DFT results

formula, space group, case, functional, remark, result
tetragonal Zn4CoMn, P4/mmm, -, r²SCAN, doubtful: the cell isn't fully relaxed, density of states within about 0.2 eV of the Fermi level 0.407 states/eV per atom; spin polarisation near the Fermi level -35.62 %; largest spin moment on one atom 3.940 μB
Ta2WCu, Fm-3m, -, r²SCAN, -, density of states within about 0.2 eV of the Fermi level 0.789 states/eV per atom; mean Fermi velocity 3.514 10⁵ m/s
In4N2PAs, Pm, +6.75% shear strain between [010] and [001], r²SCAN, -, density of states within about 0.2 eV of the Fermi level 0.114 states/eV per atom; energy relative to the unstrained cell 9.451 meV/atom; shear stress 2.134 GPa
hexagonal SnNi, P63/mmc, fixed IrSn cell, WC, -, density of states within about 0.2 eV of the Fermi level 0.693 states/eV per atom; largest spin moment on one atom 0.000 μB
orthorhombic Pd2Co3La, Cmmm, -2% strain applied along the [010] axis, r²SCAN+rVV10, -, "density of states within about 0.2 eV of the Fermi level 0.819 states/eV per atom; spin polarisation near the Fermi level -66.33 %; largest spin moment on one atom 1.929 μB; energy relative to the unstrained cell 2.247 meV/atom; uniaxial stress, positive in tension -2.304 GPa"
NiLi7, Fm-3m, -, HSE, -, density of states within about 0.2 eV of the Fermi level 0.359 states/eV per atom
Pd2Au2Al, I4/mmm, -, BEEF-vdW, -, density of states within about 0.2 eV of the Fermi level 0.305 states/eV per atom
rhombohedral SrBaF2, R-3m, (0001)-plane biaxial strain: +1.5%, r²SCAN+SOC, -, "density of states within about 0.2 eV of the Fermi level 0.234 states/eV per atom; energy relative to the unstrained cell 2.764 meV/atom; mean in-plane stress, positive in tension 1.019 GPa"
β-MoB, Cmcm, "+1% biaxial strain in the (010) plane, other dimensions held", OFR2, -, "density of states within about 0.2 eV of the Fermi level 0.452 states/eV per atom; mean Fermi velocity 5.712 10⁵ m/s; energy relative to the unstrained cell 4.520 meV/atom; mean in-plane stress, positive in tension 7.069 GPa"
hexagonal AlNiSc, P-62m, -, optPBE-vdW, -, density of states within about 0.2 eV of the Fermi level 0.830 states/eV per atom
tetragonal Cd2Ti, P4/nmm, fixed TiAg2 cell, vdW-DF-C09, -, density of states within about 0.2 eV of the Fermi level 0.633 states/eV per atom
Zr2RhHg, P4/mmm, -, optB86b-vdW, doubtful: it relaxed to a cell whose proportions differ from the given one's by over 8%, density of states within about 0.2 eV of the Fermi level 0.884 states/eV per atom; mean Fermi velocity 3.325 10⁵ m/s